Calculated properties

Calculations on CuCo3CaB (P6/mmm) with DFT-LDA yield a mean density of states in a window of roughly ±0.4 eV centred on EF of 1.150 states/eV per atom, a spin polarisation in the vicinity of the Fermi level of -53.83 % and a maximum local spin moment of 0.764 Bohr magnetons.
With r2SCAN+SOC, we obtain for Ni3RuY4 (I4/mmm) (biaxial ε∥ = +1.5%, (001) plane) a mean density of states in a window of roughly ±0.4 eV centred on EF of 0.614 states/eV per atom.
Calculations on Co4Mg2SrSi4 (I-42m) (under an applied pressure of 5 GPa) with r2SCAN meta-GGA yield a mean density of states in a window of roughly ±0.4 eV centred on EF of 0.477 states/eV per atom.
Calculations on MnSn2Te4 (C2/m) (UUD spin structure) with optB86b-vdW yield a mean density of states in a window of roughly ±0.4 eV centred on EF of 0.456 states/eV per atom, a spin polarisation in the vicinity of the Fermi level of 4.99 %, a maximum local spin moment of 3.570 Bohr magnetons and an E − E(FM start) of -8.689 meV per Mn atom.
Calculations on ordered Al2.5In0.5NAs2 (P3m1) with HSE06 hybrid DFT yield a mean density of states in a window of roughly ±0.4 eV centred on EF of 0.047 states/eV per atom.
With rSCAN, we obtain for Ga5AlN2Sb4 (P3m1) a mean density of states in a window of roughly ±0.4 eV centred on EF of 0.132 states/eV per atom.
Calculations on Ni2YbO4 (C2/m) with DFT (PBEsol) yield a mean density of states in a window of roughly ±0.4 eV centred on EF of 0.835 states/eV per atom.
Calculations on Ti8C2N3 (C2/m) (at 3 GPa) with HSE06 hybrid DFT yield a mean density of states in a window of roughly ±0.4 eV centred on EF of 0.370 states/eV per atom.
With TM, we obtain for RhHfP (Pnma) (biaxial ε∥ = -1.5%, (001) plane) a mean density of states in a window of roughly ±0.4 eV centred on EF of 0.218 states/eV per atom.
With r2SCAN+rVV10, we obtain for Hf3TiSe5Te3 (P3m1) (+2.4% uniaxial strain along [1-100]) a mean density of states in a window of roughly ±0.4 eV centred on EF of 0.268 states/eV per atom.
With r2SCAN meta-GGA, we obtain for ordered GaSb0.5As0.5 (Cm) a mean density of states in a window of roughly ±0.4 eV centred on EF of 0.034 states/eV per atom.
With r2SCAN meta-GGA, we obtain for GaZnPdIr2FeTi2 (I2_12_12_1) (-2.4% [100] uniaxial strain) a mean density of states in a window of roughly ±0.4 eV centred on EF of 0.392 states/eV per atom, a spin polarisation in the vicinity of the Fermi level of -17.55 %, a maximum local spin moment of 1.450 Bohr magnetons, an elastic strain energy of 5.505 meV atom⁻¹ and a σ (uniaxial, tension positive) of -5.120 GPa.
Calculations on ordered Mg0.75Zn0.125Cd0.125Pd (Cmmm) with r2SCAN meta-GGA yield a mean density of states in a window of roughly ±0.4 eV centred on EF of 0.276 states/eV per atom.
Calculations on AlZnAg2Te4 (Fmm2) with OFR2 yield a mean density of states in a window of roughly ±0.4 eV centred on EF of 0.439 states/eV per atom.
With optPBE-vdW, we obtain for rutile VO2 (P42/mnm) a mean density of states in a window of roughly ±0.4 eV centred on EF of 0.557 states/eV per atom, a spin polarisation in the vicinity of the Fermi level of 80.20 % and a maximum local spin moment of 1.036 Bohr magnetons.
Calculations on Pt3SeS3Te2 (P3m1) (P3m1 order with 67% unlike pairs) with r2SCAN+D3(BJ) yield a mean density of states in a window of roughly ±0.4 eV centred on EF of 0.256 states/eV per atom and an energy per atom referenced to the P3m1-ordered phase with 33% unlike pairs of -8.966 meV atom⁻¹.